monoclinic La-Ni compound La2Ni (C2/m), (110) surface, slab thickness = 14.0 Å / PET-OMat-S (machine-learned potential) (remark: doubtful: the cells may differ in a second way, such as a distortion that only some of them made, so their differences needn't come from the stated change) / specific surface energy 0.6 J/m²
D03 WTa3, (110) surface, slab thickness = 6.9 Å / r2SCAN+SOC / specific surface energy 2.8 J/m²
hexagonal rhenium trioxide (P6/mmm), (10-10) surface, slab thickness = 9.3 Å / DFT-LDA (remark: doubtful: it includes the strain energy of another functional's geometry) / specific surface energy 1.4 J/m²
tetragonal Au-Al compound Au4Al3 (I4/mmm), (110) surface, slab thickness = 9.8 Å / HSE (remark: doubtful: it includes the strain energy of another functional's geometry) / specific surface energy 0.7 J/m²
hexagonal Zn2CdS2Se (P63mc), (10-10) surface, slab thickness = 6.8 Å / r2SCAN+SOC (remark: doubtful: it includes the strain energy of another functional's geometry) / specific surface energy 0.4 J/m²
Zr2NbAu (P4/mmm), (110) surface, 9.7 Å film / SCAN+rVV10 (remark: doubtful: it includes the strain energy of another functional's geometry) / specific surface energy 2.0 J/m²
rhombohedral Sc-Rh-Au-Ag compound Sc4RhAu2Ag (R-3m), (11-20) surface, slab thickness = 11.8 Å / DFT-LDA (remark: doubtful: it includes the strain energy of another functional's geometry) / specific surface energy 1.5 J/m²
hexagonal Mg-Sc-Ni compound MgScNi (P-62m), (10-10) surface, slab thickness = 18.2 Å / r²SCAN / specific surface energy 1.3 J/m²
RuBiAs (P21/c), (010) surface, 9.7 Å film / r²SCAN / specific surface energy 0.9 J/m²
monoclinic Ba-Ca-Ag compound Ba2Ca3Ag2 (C2/m), (110) surface, slab thickness = 8.4 Å / PET-MAD-S 1.6 (machine-learned potential) / specific surface energy 0.6 J/m²
hexagonal lanthanum rhodium arsenide (La2RhAs2) (P63/mmc), (11-20) surface, slab thickness = 8.5 Å / SOGGA (remark: doubtful: it includes the strain energy of another functional's geometry) / specific surface energy 1.2 J/m²
hexagonal gadolinium oxide, (0001) surface, slab thickness = 5.8 Å / MACE-MPA-0 (machine-learned potential) / specific surface energy 0.8 J/m²